reaction CH4* → CH3* + H* on Ru(10-15) precovered with 7.4 CH3 per nm², supercell area of 1.35 nm² | r2SCAN+rVV10//rev-vdW-DF2 (remark: the same calculation in rev-vdW-DF2 missed its lab check on clean surfaces' barriers) | activation energy from the adsorbed reactant: 1.01 eV | Ea,rev (from separately adsorbed products): 0.59 eV | Ea,app (from the gas-phase reactant): 0.80 eV | change in transition-state energy from the clean surface, with both energies relative to the gas: 0.70 eV
β-Si3N4(10-10) with 4.5 NH2 and 4.5 NH per nm², band of the bend of NH bonded to Hf and Si (one mode per cell) at the reacting site after the step N-H* + Hf(NMe2)4 → N-Hf(NMe2)3* + HNMe2, 1.3 nm² cell | GGA-PBEsol (remark: not checked against measurements; the product may have lower forms) | IR band intensity per simulation cell (electric field along the surface normal): 33 km/mol
bilayer of GaSe-type GaInSe2 (Se-In-Ga-Se from the bottom) on ZrSe2 in AbC AccA stacking, sites labeled bottom to top, uppercase for anions and lowercase for cations, strained to the same lattice parameter | HSE06 on r2SCAN+rVV10 geometries (remark: not checked against measurements) | calculated bandgap energy: 1.32 eV
surface-hydroxylated α-Al2O3(0001) with bridge-bonded OH at an areal density of 15.3 nm⁻², band of the Si-O stretch of O bonded to two Al and Si (one mode per cell) at the reacting site after the step O-H* + O-SiMe2(NMe2)* → (O)2SiMe2* + HNMe2 (earlier: SiMe2(NMe2)2 binds at O-H and loses NMe2 as HNMe2), 1.4 nm² surface cell | rev-vdW-DF2 (remark: not checked against measurements; the product may have lower forms) | IR band intensity per simulation cell (electric field along the surface normal): 130 km/mol
Ti5Si3 [P63/mcm], vacancy-assisted Hf migration, substitutional on the Ti site, paired with a Ti vacancy, chemical potentials limited by the elemental phases or spontaneous vacancy formation, competing compounds neglected | optB86b-vdW on r2SCAN geometries (remark: the same calculation in r2SCAN missed its lab check; a structure wasn't relaxed in its final electronic state; diffusion in real samples may be far faster) | Ti-rich activation energy for diffusion via equilibrium vacancies: 5.58 eV | Si-rich activation energy for diffusion via equilibrium vacancies: 4.34 eV
HCl* → Cl* + H* on Si-terminated NiSi2(111) with 15.6 Ni/nm² precoverage, supercell area of 1.15 nm² | RPBE//rev-vdW-DF2 | activation energy from the adsorbed reactant: 0.14 eV | Ea,rev (from separately adsorbed products): 0.58 eV | Ea,app (from the gas-phase reactant): 0.14 eV
ordered Hf0.5Zr0.5O2 [Pc], W–La defect pair (W_{Hf}–La_{Hf}), polar orthorhombic phase, Hf and Zr in alternate (001) planes, charge -1, spin 1, about C1 symmetry, nucleus: Zr with 7 O at 2.01 to 2.34 Å, 3.44 Å from the atom with the most spin | HSE (remark: hardly checked against measurements for such a metal; the isotropic part is numerically unsure by about 3 MHz; the isotropic part lacks core polarization) | isotropic hyperfine parameter a for zirconium-91: -4.99 MHz
Si dangling bond (backed by one Ge, one O and one Si) with added NH2 near the interface of HfO2/SiO2 on Si0.5Ge0.5(001) strained to Si, 0.6 Å into the Si0.5Ge0.5 from interface 1, its upper (001) face against SiO2 | HISS (remark: one site in one model; the site was built around H, so may be tight; a lower structure may be missing; not checked against measurements) | binding energy with respect to a gas-phase NH2 radical, positive when bound, with charge q = 0 before and after: 3.99 eV | Eb(NH2) relative to the isolated NH2 radical, Eb > 0 if bound, EF = EV of Si0.5Ge0.5: 3.93 eV | Eb relative to an isolated NH2 radical (positive if bound), EF at midgap of Si0.5Ge0.5: 3.99 eV | Eb(NH2) relative to the isolated NH2 radical, Eb > 0 if bound, EF = EC of Si0.5Ge0.5: 3.99 eV
Hf(cyclo[CCHCHCHCH])(NH) adsorbed on Hf/N-terminated HfN(100) | RPBE//rev-vdW-DF2 (remark: the same calculation in rev-vdW-DF2 missed its lab check) | formation energy taking Hf(s), CH4(g), NH3(g) and H2(g) as the reference states: 5.04 eV
amorphous Al2O3 on β-Ga2O3(-201), Al atom (bonded to 3 O at 1.75 to 1.77 Å and 1 H at 1.75 Å; bonded to the added H; 0.5 Å into the amorphous Al2O3 from the interface) at an O vacancy with added H (charge +1; 0.9 Å into the amorphous Al2O3 from the interface) in a stack | r2SCAN ΔSCF on HSE06 geometries (remark: atoms' shifts narrowly missed their lab check; one small model of the interface; the glass has partly ordered; the frozen core made Al's shifts 12% off in test molecules) | core-level shift (CLS) of Al 2p from its mean binding energy inside the pristine (defect-free) amorphous Al2O3: 0.66 eV
interphase-boundary diffusion of Mg along coincidence-matched Cu(111)/N-terminated WC-prototype TaN(0001), 4:3 coincidence cell, rotation angle 30°, TaN strained by -0.6% and -0.6% | RPBE (remark: the same calculation in r2SCAN missed its lab check; an idealized interface) | migration barrier of the Mg_Cu–V_Cu complex in the [-101] direction: 0.84 eV | migration barrier of the Mg_Cu–V_Cu complex in the [1-21] direction: 0.84 eV
reduced-density amorphous InGaZnO4 (ρ = 5.24 g cm⁻³), O atom (bonded to 2 In and 2 Zn; 3.36 Å from the defect) at an O vacancy with one H 3.7 Å away (charge -1; as H on metal; the missing O was bonded to 1 In and 2 Zn; the metals nearest to the vacant site are In at 1.7 Å, Zn at 1.8 Å, Zn at 1.9 Å, Zn at 2.5 Å and Zn at 3.2 Å) | r²SCAN (remark: not checked against measurements; a learned potential made the glass; metals trap two of the electrons, and in HSE06 such forms are almost never as stable as charge +1; without the cell's charged background, about 0.2 eV higher per unit of positive charge; with the core hole its sign may differ) | O 1s binding energy shift in the initial-state approximation, relative to the O mean in the pristine film: -0.28 eV | initial-state O 1s core-level shift (CLS) from the same atom's binding energy in the pristine structure: -0.24 eV
the reaction CO* → C* + O* on Co/Si-terminated CoSi(100) precovered with 3.4 CO per nm², 1.17 nm² cell | optB88-vdW//rev-vdW-DF2 (remark: the same calculation in rev-vdW-DF2 missed its lab check on clean surfaces' barriers; the surface itself rearranges) | Ea,rev (from separately adsorbed products): 1.41 eV
bare, unpassivated (110) GaAs, surface As atom (bonded to 3 Ga, and to Si of the adsorbate; 0.3 Å below the adsorbate-free surface's top heavy atom) beside the adsorbed product of the step SiH3(NiPr2) → SiH3* + NiPr2*, surface concentration Γ = 0.74 nm⁻² | PBEsol ΔSCF on r2SCAN+rVV10 geometries (remark: its lab check passed, but had no case like this; the product may have lower forms) | EB(As 3d5/2) − EB(substrate As 3d5/2): 0.29 eV
amorphous mixed oxide of indium, gallium and zinc in the atomic proportions 1:1:4, Zn atom (bonded to 4 O at 1.87 to 2.11 Å), melt-quench model no. 5, without defects | LAK on r2SCAN geometries (remark: such values missed their lab check; a learned potential made the glass) | ⁶⁷Zn NMR quadrupolar coupling parameter C_Q: -29.5 MHz
ordered Mg0.25Zn0.75Se [P-43m], interstitial Ar (Ar_{i}), ordered alloy | r2SCAN with HSE06 band edges (remark: the carriers may be the host's own; a lower state may be missing; the guest may have taken a host atom's site) | zero-phonon line (ZPL) for electron capture at q = +2: 1.80 eV | lattice relaxation energy for electron capture by the +2 charge state: 1.63 eV | average phonon energy for electron capture in charge state +2: 20 meV | lower-bound estimate of the Huang–Rhys parameter S for electron trapping in charge state +2: 81.3 | classical electron capture barrier for charge state +2: 0.00 eV